Computed values

When LaPb2NbO6 [Amm2] is calculated with MACE-MPA-0 (machine-learned potential), the lowest q = 0 optical phonon frequency ν_opt (minus sign if imaginary) is 34.08 1/cm.
When Bi2GaInS6 [#187] is calculated with MACE-MPA-0 (machine-learned potential), the lowest q = 0 optical phonon frequency ν_opt (minus sign if imaginary) is -84.56 1/cm.
When AsBiCaPb2 [#156] is calculated with PET-OMAD-S (machine-learned potential), the lowest q = 0 optical phonon frequency ν_opt (minus sign if imaginary) is 43.15 1/cm.
When MgO4Zn3 [#38] (-3.6% uniaxial strain along [010], other dimensions held) is calculated with DFT-PBEsol, the lowest q = 0 optical phonon frequency ν_opt (minus sign if imaginary) is 78.47 1/cm.
When wurtzite ClCu (+1% biaxial strain in the (0001) plane) is calculated with SevenNet-l3i5 (machine-learned potential), the lowest q = 0 optical phonon frequency ν_opt (minus sign if imaginary) is 31.03 1/cm.
When TiO2 [P3221] (on the lattice of GeO2) is calculated with rigid-ion Morse (force field), the lowest q = 0 optical phonon frequency ν_opt (minus sign if imaginary) is 131.2 1/cm.
When PPbSr [#187] is calculated with PET-OMat-S (machine-learned potential), the lowest q = 0 optical phonon frequency ν_opt (minus sign if imaginary) is 74.35 1/cm.
When AlAs4Ga3 [#156] (-0.75% uniaxial strain along [0001]) is calculated with MACE-MPA-0+D3(BJ) (machine-learned potential), the lowest q = 0 optical phonon frequency ν_opt (minus sign if imaginary) is 50.03 1/cm.
When Al2PAs [R3m] is calculated with DFT-PBE, the lowest q = 0 optical phonon frequency ν_opt (minus sign if imaginary) is 90.12 1/cm.
When Cu3Zn2 [#166] is calculated with PET-MAD-S 1.6 (machine-learned potential), the lowest q = 0 optical phonon frequency ν_opt (minus sign if imaginary) is 48.84 1/cm.
When HfSe4Ti [#11] is calculated with PBEsol+U+D3(BJ)-ATM, the lowest q = 0 optical phonon frequency ν_opt (minus sign if imaginary) is 44.46 1/cm.
We ran MACE-MPA-0 (machine-learned potential) on N2TaTi [#187] and found that its lowest q = 0 optical phonon frequency ν_opt (minus sign if imaginary) is 184.0 1/cm.
We ran PET-OMat-S (machine-learned potential) on CoFeMnNi [#47] and found that its lowest q = 0 optical phonon frequency ν_opt (minus sign if imaginary) is 194.1 1/cm.
When GaAl3N4 [P-43m] (at 12 GPa) is calculated with DFT-PBEsol, the lowest q = 0 optical phonon frequency ν_opt (minus sign if imaginary) is 243.2 1/cm, the direction-averaged optical dielectric constant is 4.799, the long-wavelength refractive index n∞ averaged over polarisation directions is 2.191 and the birefringence Δn (ne − no) is 0.000.
We ran PBE+D3(BJ) on Al4Se3S [P3m1] and found that its lowest q = 0 optical phonon frequency ν_opt (minus sign if imaginary) is 23.12 1/cm.
When MoPt2Ta [#25] is calculated with EAM (force field), the lowest q = 0 optical phonon frequency ν_opt (minus sign if imaginary) is -75.03 1/cm.